## silver gallate(0 1 0) surface (Pna21), 14.2 Å film
r2SCAN+rVV10+SOC results
conduction band minimum below the vacuum level: 5.36 eV

## RbMoPO5Cl(1 0 0) surface (P4/nmm), 6.5 Å film
SOGGA results
conduction band minimum below the vacuum level: 3.57 eV

## Sr2ZnO2I2 (I4/mmm), sheet, 1 layer
LDA results
conduction band minimum below the vacuum level: 3.93 eV

## EuI2 (Pbca), (001) surface, 8.1 Å film
HSE06 results
conduction band minimum below the vacuum level: 1.76 eV

## Rb2ZrCl4Br2(0 1 0) surface (C2/m), 10.9 Å film
PBEsol results
conduction band minimum below the vacuum level: 3.73 eV

## Na2Li2HfO4(0 0 1) surface (C2/m), 6.1 Å film
HSE06 results
conduction band minimum below the vacuum level: 0.94 eV

## RbMnVBr6(11-20) surface (P312), 6.7 Å film
r2SCAN results
conduction band minimum below the vacuum level: 5.27 eV

## ordered Hf0.5Ti0.5Se2 (C2/m), 2D slab, 1 layer
HSE12 results
remark: doubtful: this k-mesh is coarse for a metal
conduction band minimum below the vacuum level: 5.05 eV

## NaO2Cl(1 1 0) surface (C2/c), 12.9 Å film
r2SCAN+rVV10 results
conduction band minimum below the vacuum level: 2.18 eV

## ordered Sc0.2In0.8N(0 1 0) surface (Cm), 3.5 Å film
r2SCAN results
conduction band minimum below the vacuum level: 3.47 eV

## Li2TlAsI6(10-10) surface (R-3), 8.3 Å film
MS2 results
conduction band minimum below the vacuum level: 4.65 eV

## Na2LiPSe4(1 0 0) surface (I-4), 7.1 Å film
AM05 results
conduction band minimum below the vacuum level: 3.36 eV

## potassium tetrafluoromanganate(III) (P21/c), (0 1 0) facet, 7.7 Å film
r2SCAN results
conduction band minimum below the vacuum level: 3.97 eV

## yttrium sesquioxide, slab cut parallel to the (001) plane, about 13 Å thick
r2SCAN results
conduction band minimum below the vacuum level: 1.30 eV

## PbSn2S2Se(0 0 1) surface (Cmc21), 8.8 Å film
PBEsol results
conduction band minimum below the vacuum level: 3.76 eV

## BiAlO3, slab cut parallel to the (100) plane, about 8 Å thick (on the ordered crystal's own axes), with Y for the outermost Bi
HSE06 results
conduction band minimum below the vacuum level: 2.77 eV